Task: estimate the ωB97X-D3(BJ) result for gas-phase ligand exchange between ZrH2F2 and SiH4 to form ZrH3F and SiH3F.
Answer: Zr-F distance (reacting bond in the first reactant) 1.89 Å, Zr-F Mayer bond order (reacting bond in the first reactant) 0.96, Hirshfeld charge on the Zr in the first reactant 0.87 e, Si-H distance (reacting bond in the second reactant) 1.48 Å, Si-H Mayer bond order (reacting bond in the second reactant) 0.96 and Hirshfeld charge on the Si in the second reactant 0.29 e